First-principles data

| crystal | case | functional | remark | initial-state Si 2p binding-energy shift from the perfect crystal (mean over 3 atoms 3.2 Å from the defect's centre, the lower in value of 2 sorts there) [eV] | initial-state Si 2p binding-energy shift from the perfect crystal (mean over 3 atoms 3.2 Å from the defect's centre, the higher in value of 2 sorts there) [eV] | initial-state Si 2p binding-energy shift from the perfect crystal (mean over 5 atoms 4.1 Å from the defect's centre) [eV] | initial-state Si 2p binding-energy shift from the perfect crystal (mean over 3 atoms 4.9 Å from the defect's centre) [eV] | initial-state Si 2p binding-energy shift from the perfect crystal (mean over 3 atoms 5.0 Å from the defect's centre) [eV] |
|---|---|---|---|---|---|---|---|---|
| Si | substitutional antimony dopant neighboring a substitutional tin dopant, charge state +1 | r2SCAN meta-GGA | such values missed their lab check; one k-point can split like atoms by about 0.3 eV; the frozen core may make Si's shifts 10 to 20% too large | 0.23 | 0.62 | 0.33 | 0.22 | 0.29 |